First-principles data

crystal & system & theory & remark & NQCC C_Q for ¹⁷O [MHz] \\
\hline
a-InGaZnO$_{4}$ (low density, 4.75 g/cc) & O atom (bonded to 1 In and 2 Ga; 2.90 Å from the defect) at an O vacancy (charge 0; the missing O was bonded to 1 In, 2 Ga and 1 Zn; nearest metals Ga at 1.6 Å, In at 2.1 Å, Ga at 2.2 Å, Zn at 2.5 Å and Ga at 2.9 Å) & HSE06 on r²SCAN geometries & such values missed their lab check; a learned potential made the glass & 5.87 \\